Simulation summary

DFT (PBEsol) gives BiAlS₃ in R3c, rhombohedral (at 0.5 GPa) (remark: without LO-TO splitting) a highest-frequency Γ mode without LO–TO splitting of 349 cm⁻¹.
r2SCAN meta-GGA gives NbRh in Pmma (+3% shear strain between [010] and [100]) a ⟨dNN⟩ of 2.707 Å, a d_min(Nb–first shell) of 2.707 Å and a longest Nb–neighbour distance in the first coordination sphere of 3.011 Å.
DFT (PBEsol) gives In₃Al₃N₅P in P3m1, trigonal (+0.75% biaxial strain in the (0001) plane) a total energy per atom referenced to zero strain of 1.179 meV/atom and a ⟨σ∥⟩ (tension positive) of 1.860 GPa.
DFT (PBE) gives Cs₆CdZnBr₁₀ in I4̄2m, tetragonal (+1% biaxial strain in the (001) plane) a perpendicular strain ε⊥ along the (001) normal of -1.019 %.
DFT (PBE) gives InAlAsN in Pmm2, orthorhombic (remark: without LO-TO splitting) a highest-frequency Γ mode without LO–TO splitting of 694 cm⁻¹.
DFT-LDA gives Co in Fm-3m a bulk elastic modulus of 276 GPa. In the lab, it shows a bulk modulus of 187 GPa (fcc).
AM05 gives Ba₂YCu₃O₈ in P4/mmm, tetragonal an electronic density of states near the Fermi level (within about 0.4 eV) of 0.525 states/eV per atom.
PBE+D3(BJ) gives Ge₃SiO₈ in Cmmm, orthorhombic (+2% biaxial strain in the (001) plane) a calculated Eg^dir of 1.846 eV.